First-principles data

With B2GP-PLYP-D3(BJ)//ωB97X-D3(BJ), we obtain for gaseous Ir(C2H4) (name: (ethylene)iridium) (remark: not checked against measurements) a first vertical ionization energy of 7.67 eV, an AIE of 7.65 eV and a vertical electron affinity (VEA) of 0.40 eV. With ωB97M-V//ωB97X-D3(BJ), we obtain for gaseous TaClBr3 (name: tribromochlorotantalum) (remark: not checked against measurements) a first vertical ionization energy of 7.46 eV, an AIE of 7.11 eV, a vertical electron affinity (VEA) of 1.86 eV, an adiabatic electron affinity of 2.15 eV and a vertical detachment energy (VDE) of the anion of 2.48 eV. Calculations on gaseous CoF3 (name: cobalt trifluoride) with B2GP-PLYP-D3(BJ)//ωB97X-D3(BJ) (remark: not checked against measurements) yield a first vertical ionization energy of 13.54 eV and a vertical electron affinity (VEA) of 3.51 eV. With B2GP-PLYP-D3(BJ)//ωB97X-D3(BJ), we obtain for gaseous GaCl(OH) (name: chloro(hydroxo)gallium) (remark: not checked against measurements) a first vertical ionization energy of 9.01 eV, an AIE of 7.94 eV, a vertical electron affinity (VEA) of 1.95 eV, an adiabatic electron affinity of 2.63 eV and a vertical detachment energy (VDE) of the anion of 3.29 eV. Calculations on gaseous GeMe3(Me-amd) (name: (N,N'-dimethylacetamidinato)trimethylgermane) with B2GP-PLYP-D3(BJ)//ωB97X-D3(BJ) (remark: not checked against measurements) yield a first vertical ionization energy of 7.61 eV and an AIE of 7.27 eV. With PBE0-D3(BJ)//ωB97X-D3(BJ), we obtain for gaseous InH2(OiPr) (name: dihydrido(isopropoxo)indium) (remark: not checked against measurements) a first vertical ionization energy of 9.16 eV, an AIE of 8.40 eV, a vertical electron affinity (VEA) of 0.21 eV, an adiabatic electron affinity of 0.75 eV and a vertical detachment energy (VDE) of the anion of 1.56 eV. Calculations on gaseous Ta(iPr)F4 (name: tetrafluoro(isopropyl)tantalum) with r²SCAN-D4//ωB97X-D3(BJ) (remark: not checked against measurements) yield a first vertical ionization energy of 10.10 eV, an AIE of 8.71 eV, a vertical electron affinity (VEA) of 0.38 eV, an adiabatic electron affinity of 0.81 eV and a vertical detachment energy (VDE) of the anion of 1.75 eV. Calculations on gaseous CoCp(CNMe) (name: (cyclopentadienyl)(methyl isocyanide)cobalt) with ωB97M-V//ωB97X-D3(BJ) yield a first vertical ionization energy of 6.19 eV.